Simulation summary

K4Cu3MgF12 (Cmmm) by r²SCAN+U -> absolute value of the nuclear quadrupole coupling constant of magnesium 3.71 MHz, highest Mg NQR frequency 1.05 MHz
Cs2LiGaP2 (Ibam) by r²SCAN+rVV10 -> absolute value of the nuclear quadrupole coupling constant of lithium 0.143 MHz, highest Li NQR frequency 0.072 MHz, main component V_zz of the EFG tensor at Ga -0.64 ×10²¹ V/m², EFG asymmetry (Ga) 0.33, absolute value of the nuclear quadrupole coupling constant of gallium 2.65 MHz, highest Ga NQR frequency 1.35 MHz
BaCa2LaPt (P4/mmm) by r2SCAN -> absolute value of the nuclear quadrupole coupling constant of calcium 5.34 MHz, highest Ca NQR frequency 1.14 MHz, main component V_zz of the EFG tensor at La -9.01 ×10²¹ V/m², EFG asymmetry (La) 0.00, absolute value of the nuclear quadrupole coupling constant of lanthanum 44.9 MHz, highest La NQR frequency 9.61 MHz
SrEuZnTe3 (Cmcm) by r²SCAN+rVV10 -> absolute value of the nuclear quadrupole coupling constant of europium 50.8 MHz, highest Eu NQR frequency 14.2 MHz, main component V_zz of the EFG tensor at Zn -3.10 ×10²¹ V/m², EFG asymmetry (Zn) 0.74, absolute value of the nuclear quadrupole coupling constant of zinc 9.14 MHz, highest Zn NQR frequency 2.53 MHz
Fe8Co2Ga (C2/m) by r2SCAN -> absolute value of the nuclear quadrupole coupling constant of gallium 12.7 MHz, highest Ga NQR frequency 6.44 MHz
LaMgRh2 (P4/mmm) by r2SCAN -> absolute value of the nuclear quadrupole coupling constant of magnesium 4.19 MHz, highest Mg NQR frequency 1.26 MHz, main component V_zz of the EFG tensor at Rh -9.07 ×10²¹ V/m², EFG asymmetry (Rh) 0.43
Sc2PtCu (P4/mmm) by r2SCAN -> absolute value of the nuclear quadrupole coupling constant of copper 4.69 MHz, highest Cu NQR frequency 2.35 MHz
RaCoIO6 (P312) by r2SCAN -> absolute value of the nuclear quadrupole coupling constant of oxygen 7.85 MHz, highest O NQR frequency 2.15 MHz
La2Cu2In3 (C2/m) by r2SCAN -> absolute value of the nuclear quadrupole coupling constant of copper 7.19 MHz, highest Cu NQR frequency 3.77 MHz
LiAcBiH (P3m1) by r2SCAN -> absolute value of the nuclear quadrupole coupling constant of hydrogen 0.0031 MHz, highest H NQR frequency 0.0023 MHz
ZnZrO3 (R-3c) by r2SCAN -> absolute value of the nuclear quadrupole coupling constant of zirconium 3.40 MHz, highest Zr NQR frequency 1.02 MHz, main component V_zz of the EFG tensor at O 4.26 ×10²¹ V/m², EFG asymmetry (O) 0.19, absolute value of the nuclear quadrupole coupling constant of oxygen 2.64 MHz, highest O NQR frequency 0.785 MHz
Na2Au2Zn (Immm) by r2SCAN -> absolute value of the nuclear quadrupole coupling constant of zinc 24.3 MHz, highest Zn NQR frequency 6.46 MHz
Ba(SeH)I (C2/m) by r²SCAN+rVV10 -> absolute value of the nuclear quadrupole coupling constant of hydrogen 0.125 MHz, highest H NQR frequency 0.095 MHz, main component V_zz of the EFG tensor at Se 37.3 ×10²¹ V/m², EFG asymmetry (Se) 0.10, main component V_zz of the EFG tensor at I -3.60 ×10²¹ V/m², EFG asymmetry (I) 0.91
RbPbLaBr6 (P-31c) by r²SCAN+rVV10 -> absolute value of the nuclear quadrupole coupling constant of bromine 65.2 MHz, highest Br NQR frequency 36.6 MHz
Zr2TiC3 (P-3m1) by r2SCAN -> absolute value of the nuclear quadrupole coupling constant of titanium 2.32 MHz, highest Ti NQR frequency 0.497 MHz
BiGaTeO6 (P312) by r2SCAN -> absolute value of the nuclear quadrupole coupling constant of oxygen 6.16 MHz, highest O NQR frequency 1.64 MHz
ScTiSnC (P6_3mc) by r2SCAN -> absolute value of the nuclear quadrupole coupling constant of titanium 9.59 MHz, highest Ti NQR frequency 2.06 MHz, main component V_zz of the EFG tensor at Sn -33.1 ×10²¹ V/m², EFG asymmetry (Sn) 0.00, main component V_zz of the EFG tensor at C 0.29 ×10²¹ V/m², EFG asymmetry (C) 0.00
Sc6PdGe2 (P-62m) by r2SCAN -> absolute value of the nuclear quadrupole coupling constant of germanium 16.7 MHz, highest Ge NQR frequency 2.79 MHz
AgW2O2F9 (P2/c) by r²SCAN+rVV10 -> absolute value of the nuclear quadrupole coupling constant of oxygen 3.19 MHz, highest O NQR frequency 0.958 MHz
NiAuZn2 (I4/mmm) by r2SCAN -> absolute value of the nuclear quadrupole coupling constant of zinc 6.89 MHz, highest Zn NQR frequency 2.07 MHz
MgMnIr4Ga2 (P4/mmm) by r2SCAN -> absolute value of the nuclear quadrupole coupling constant of manganese 1.87 MHz, highest Mn NQR frequency 0.555 MHz
Au3SbS3 (R3c) by r2SCAN -> absolute value of the nuclear quadrupole coupling constant of sulfur 16.2 MHz, highest S NQR frequency 8.55 MHz
Ba2Ag3In4Ga (P-4m2) by r2SCAN -> absolute value of the nuclear quadrupole coupling constant of gallium 14.9 MHz, highest Ga NQR frequency 7.44 MHz
ordered MgHf0.5Zr1.5N3 (C2/m) by r2SCAN -> absolute value of the nuclear quadrupole coupling constant of hafnium 164 MHz, highest Hf NQR frequency 34.3 MHz
NaCoInF6 (P-31c) by r²SCAN+U -> absolute value of the nuclear quadrupole coupling constant of cobalt 98.0 MHz, highest Co NQR frequency 21.0 MHz, main component V_zz of the EFG tensor at In 6.69 ×10²¹ V/m², EFG asymmetry (In) 0.00, absolute value of the nuclear quadrupole coupling constant of indium 125 MHz, highest In NQR frequency 20.8 MHz
NbNiPt5 (P4/mmm) by r2SCAN -> absolute value of the nuclear quadrupole coupling constant of nickel 13.3 MHz, highest Ni NQR frequency 6.64 MHz
BaNiSi (P4/nmm) by r²SCAN+rVV10 -> absolute value of the nuclear quadrupole coupling constant of nickel 1.98 MHz, highest Ni NQR frequency 0.991 MHz, main component V_zz of the EFG tensor at Si 1.44 ×10²¹ V/m², EFG asymmetry (Si) 0.00
CaAu6Zn6 (P6/mmm) by r2SCAN -> absolute value of the nuclear quadrupole coupling constant of zinc 7.54 MHz, highest Zn NQR frequency 2.16 MHz
Hf2Ru3Ga2 (C2/m) by r2SCAN -> absolute value of the nuclear quadrupole coupling constant of gallium 35.0 MHz, highest Ga NQR frequency 17.5 MHz
C6H5NO4S (P2_1/c) by r²SCAN+rVV10 -> absolute value of the nuclear quadrupole coupling constant of sulfur 27.6 MHz, highest S NQR frequency 14.2 MHz
Mo2Ni (I4/mmm) by r2SCAN -> absolute value of the nuclear quadrupole coupling constant of nickel 6.29 MHz, highest Ni NQR frequency 3.15 MHz
BaMg2CrN4 (Pmn2_1) by r2SCAN -> absolute value of the nuclear quadrupole coupling constant of magnesium 7.32 MHz, highest Mg NQR frequency 2.03 MHz, main component V_zz of the EFG tensor at Cr -4.28 ×10²¹ V/m², EFG asymmetry (Cr) 0.31, absolute value of the nuclear quadrupole coupling constant of chromium 15.5 MHz, highest Cr NQR frequency 7.89 MHz